DFT results

Q: What does DFT (r2SCAN) give for a substitutional Au impurity at the Ru site in RuPdGa2 in Fm-3m (1 in 8)?
A: The substitution energy E_sub is 1.06 eV.

Q: What does DFT (r2SCAN) give for In5N2AsSb2(010) in Cm (8.0 Å film)?
A: The surface energy γ is 0.41 J m⁻².

Task: estimate the DFT (r2SCAN) result for Sn substituting for Bi (7-fold site) in Bi2OSF2 in Pmc21 (1 in 8).
Answer: net spin magnetization integrated over the cell 1 μB and maximum atom-resolved spin moment 0.162 μB

Task: estimate the r2SCAN+D3(BJ)-ATM result for the (101) surface of ScV2Ga4 in I4/mmm (8.0 Å film).
Answer: vacuum work function 4.76 eV

Q: What does DFT (r2SCAN) give for a neutral Pt vacancy (site 2 of 3) in Co3Pt5 in Cmmm (32-atom cell, Co-rich) (remark: doubtful)?
A: The defect formation enthalpy ΔHf is 1.75 eV.

Task: estimate the DFT-PBEsol result for Cr8Co(100) in I4/mmm (8.4 Å film) (remark: doubtful).
Answer: surface energy γ 3.67 J m⁻²

Task: estimate the r2SCAN+D3(BJ) result for a sheet of NbCoTe2 in P3m1 (1 layer) (remark: doubtful).
Answer: E_vac − E_CBM 4.47 eV

Task: estimate the r2SCAN+SOC result for CaIn3Bi2 in C2/c (remark: doubtful: it includes the strain energy of another functional's geometry).
Answer: ΔEf -0.27 eV per atom

Q: What does mBEEF give for Sn substituting for Ag in L12 Pt3Ag in Pm-3m (1 in 8)?
A: The average DOS within approximately ±0.4 eV of the Fermi level is 0.808 states/eV per atom.

Q: What does DFT (r2SCAN) give for sodium nickel dioxide(010) in P2_1/c (4.5 Å film)?
A: The ionization energy is 4.18 eV.

Q: What does DFT-PBEsol give for Ru substituting for V in V2GaC in P63/mmc (1 in 16)?
A: The substitution energy E_sub is 1.43 eV.

Q: What does DFT-PBEsol give for a neutral vacant Sn site (site 4 of 4) in Sn5Ge7 in P2 (24-atom cell)?
A: The average DOS within approximately ±0.4 eV of the Fermi level is 0.316 states/eV per atom.

Q: What does MACE-MPA-0 (machine-learned potential) give for a neutral vacant Ni site in MoNiCu in P-6m2 (36-atom cell, from the pure elements)?
A: The defect formation enthalpy ΔHf is 1.84 eV.

Task: estimate the r2SCAN+D3(BJ) result for a substitutional Fe impurity at the Ta site in TaMoS4 in R3m (1 in 4).
Answer: average DOS within approximately ±0.4 eV of the Fermi level 0.166 states/eV per atom

Q: What does hybrid DFT (HSE06) give for the (100) surface of CsK2OsO4 in I-4m2 (12.8 Å film)?
A: The net magnetization is 0.12 μB per atom.

Task: estimate the DFT (r2SCAN) result for TiVO4(010) in Imm2 (3.8 Å film) (remark: doubtful).
Answer: ionization energy 4.97 eV